Simulation summary

| formula | case | functional | remark | segregation energy relative to a substitutional site in bulk Mo (negative = favorable segregation) [eV] |
|---|---|---|---|---|
| Cl at the Σ19 (116)[1-10] symmetric tilt grain boundary in bcc Mo | substituting for Mo 0.9 Å from the boundary plane, one solute atom per 0.61 nm² | DFT (r2SCAN) | this method missed its lab check | -2.18 |